[HISS] H_i point defect near the interface of a-ZrO₂ on a-Al₂O₃, site in a-ZrO₂ at 5.8 Å from interface no. 2, bound to 1 O in the +1 state and to 2 Zr in the -1 state (remark: one site in one model; the same calculation in HSE06 missed its lab check): transition level above valence band of amorphous ZrO2 (+1/-1) = 4.64 eV